First-principles data

At the PBEsol level, a neutral sulfur vacancy (next to 3 Cu) in a sheet of Al2CuS4 (28-atom cell, μi = μi(pure element)) shows an E_f of 0.25 eV. At the PET-OMat-S (machine-learned potential) level, a neutral native zinc interstitial in zinc blende SZn (space group F-43m, #216) (supercell size: 32 atoms, chemical potential limit: Zn-rich) shows an E_f of 3.63 eV.